DFT results

With LAK + defect scattering theory, we obtain for substitutional As (As(Ir)) in Ir (space group Fm-3m, cubic) (remark: spin-orbit coupling would change it) a dρ_0/dc (c → 0) of 4.81 μΩ cm per at.%.